- NbN in Fm-3m, No. 225, (110) equi-biaxial tensile straining with free Poisson relaxation perpendicular to the plane: r2SCAN (remark: in r2SCAN the structure is unstable, or nearly so, even before it's strained) true stress averaged over the two in-plane directions at ε_biax = 8% 26.4 GPa, true stress averaged over the two in-plane directions at ε_biax = 10% 29.7 GPa, true stress averaged over the two in-plane directions at ε_biax = 12% 34.8 GPa, true stress averaged over the two in-plane directions at ε_biax = 14% 40.2 GPa, true stress averaged over the two in-plane directions at ε_biax = 16% 45.1 GPa, true stress averaged over the two in-plane directions at ε_biax = 18% 49.2 GPa